Calculated properties

Within r²SCAN, La3Ni3Sn (#176) is found to have a magnetic moment of 0.00 μB/atom. Within r²SCAN, Gd2Zr2N3 (#12) is found to have a magnetic moment of 0.00 μB/atom. TiBe16Ge15As32 (#81) was studied in r2SCANh, where its magnetic moment equals 0.00 μB/atom. Within r²SCAN, Au12ZnIn3 (#25) is found to have a magnetic moment of 0.00 μB/atom. Within r²SCAN, Ca3NCl3 (P21/m) is found to have a magnetic moment of 0.00 μB/atom. RbBa7Ta16O48 (#162) was studied in r2SCANh, where its magnetic moment equals 0.00 μB/atom. Mg5Se4S (#71) was studied in r2SCAN+rVV10, where its magnetic moment equals 0.00 μB/atom. Within r²SCAN, La3Sn2O (#62) is found to have a magnetic moment of 0.00 μB/atom.